Calculated properties

gaseous PbS⁺, doublet, cation of: lead monosulfide by ωB97X-D3(BJ) → Pb-S distance 2.421 Å
gaseous PbS2⁻, doublet, anion of: lead disulfide by ωB97X-D3(BJ) → Pb-S distance (center to ligand) 2.362 Å, S-Pb-S angle 129 degrees